Calculations on the ligand transfer F* + SiFCl3 → Cl* + SiF2Cl2, which hands Cl to a top Hf atom (originally bonded to 5 F and 3 O) on fluorinated monoclinic HfO$_{2}$(-111) surface at a F coverage of 18.3 nm⁻² (surface area of 1.31 nm² per cell) with r²SCAN+rVV10 (remark: the starting site has a lower form; the surface is metastable, as it has a lower form) yield a Bader charge of the reacting Hf atom in the activated complex of 2.81 e, a Bader charge of the reacting F atom in the activated complex of -0.83 e, a Bader charge of the reacting Si atom in the activated complex of 3.15 e and a Bader charge of the reacting Cl atom in the activated complex of -0.67 e.
With r²SCAN+rVV10, we obtain for the ligand transfer F* + Si(CH3)4 → CH3* + SiF(CH3)3, which hands CH3 to a top Hf atom (originally bonded to 6 F) on HfF$_{4}$(-111) facet (surface area of 1.78 nm² per cell) a Bader charge of the reacting Hf atom in the activated complex of 2.82 e, a Bader charge of the reacting F atom in the activated complex of -0.81 e, a Bader charge of the reacting Si atom in the activated complex of 2.89 e and a Bader charge of the reacting C atom in the activated complex of -0.60 e.